Calculated properties

Y$_4$Sb$_2$PSe (#10)
functional: r2SCAN+rVV10
hyperbolic window width: 0.00 eV
mean imaginary dielectric constant ε₂ due to interband transitions at wavelengths of 800 to 2500 nm: 2.8

Sc$_6$BiSb$_5$ (#12)
functional: r2SCAN+rVV10
average Bader volume per Sc atom: 12.3 Å3
average Bader volume per Bi atom: 39.2 Å3
average Bader volume per Sb atom: 38.4 Å3